Calculated properties

- Pd3Pt2Co2Fe (space group I4mm, No. 107), 1 + 1 superlattice: DFT-PBEsol atomic volume 13 A^3/atom
- Zr4IrCu (space group P4/mmm): MACE-MPA-0 (machine-learned potential) atomic volume 20 A^3/atom
- HfSb2 (space group P4/nmm, No. 129): MS-B86bl enthalpy of formation -0.4 eV/atom
- Ir3Cd3Nb2 (space group R-3m, No. 166), 2 + 2 superlattice: DFT (r2SCAN) enthalpy of formation -0.1 eV/atom
- Mo4Ta (space group I4/m, No. 87): DFT-PBEsol density of states within about 0.4 eV of the Fermi energy 0.514 states/eV per atom
- Y2Pt4PbGe (space group P-6m2), 2 + 2 superlattice: DFT (r2SCAN) density of states within about 0.4 eV of the Fermi energy 0.424 states/eV per atom
- VSe2H, two-dimensional (2D) nanosheet: rVV10 ionisation energy 5.9 eV
- Ce3CaSe2S2 (space group Cmmm, No. 65), 1 + 1 superlattice: DFT-PBEsol calculated electronic band gap 0.0 eV
- Sc2Ag2Cu2InGa (space group P-4m2), 3 + 3 superlattice: hybrid DFT (HSE06) calculated electronic band gap 0.0 eV
- LaBrClI (space group Pm, No. 6), 3 + 3 superlattice: hybrid DFT (HSE06) electron effective mass 1.11 mₑ
- CdCuNiY (space group R3m, No. 160): DFT (r2SCAN) enthalpy of formation -0.2 eV/atom
- AlInGaScN4 (space group Pm, No. 6), 1 + 1 superlattice: DFT (r2SCAN) atomic volume 13 A^3/atom